Computed values

silicon, Mn on a lattice site, charge 0, spin 3/2, about C3v symmetry, nucleus: Si with 4 Si at 2.33 to 2.36 Å, 3.85 Å from the atom with the most spin, mean of 3 alike by DFT-HSE06 (remark: may be spin-contaminated; the isotropic part lacks core polarization) -> ²⁹Si HFC A_xx (principal value of smallest magnitude) -2.43 MHz, intermediate-magnitude principal value of the ²⁹Si hyperfine tensor -2.89 MHz, largest-magnitude principal value of the ²⁹Si hyperfine tensor -3.53 MHz
4H-silicon carbide, W interstitial, 4H polytype, charge +1, spin 1/2, about C3v symmetry, nucleus: Si with 4 C at 1.77 to 2.05 Å and 1 W at 2.21 Å, 2.21 Å from the atom with the most spin, mean of 3 alike by DFT-HSE06 (remark: the isotropic part lacks core polarization) -> ²⁹Si HFC A_xx (principal value of smallest magnitude) 9.86 MHz, intermediate-magnitude principal value of the ²⁹Si hyperfine tensor 14.1 MHz, largest-magnitude principal value of the ²⁹Si hyperfine tensor 15.1 MHz